## GaIrMg in I4mm
vdW-DF3-opt2 results
computed VBM–CBM gap: 0.00 eV

## SnBe2SiAs4 in I-4
HSE06 results
computed VBM–CBM gap: 1.31 eV

## PdBr4 in I41md
r2SCAN results
computed VBM–CBM gap: 0.00 eV

## AlGa2InP2As2 in Cm
evGW0@r2SCAN results
computed VBM–CBM gap: 1.94 eV

## famatinite-type Cu3SbSe4
HSE06 results
remark: doubtful
computed VBM–CBM gap: 0.26 eV
experimental value: band gap = 0.31 eV (298 K)

## AlInSrTe4 in P4/nbm
TASK results
computed VBM–CBM gap: 1.52 eV

## W2TaNbC4 in Pmmm
HSE06 results
computed VBM–CBM gap: 0.00 eV

## Mn4ZnS2Te3 in R3m
HSE12 results
computed VBM–CBM gap: 1.32 eV

## NbLaMg2O6 in R3
LDA results
computed VBM–CBM gap: 3.60 eV

## BiSbSe3 in P2/m
optB88-vdW results
remark: doubtful: the gap is so narrow that the bands may be crossed or inverted
computed VBM–CBM gap: 0.09 eV

## MgSr2Se3 in Immm
AM05 results
computed VBM–CBM gap: 2.12 eV

## Zn3Cu2La in P6/mmm
HSE06 results
computed VBM–CBM gap: 0.00 eV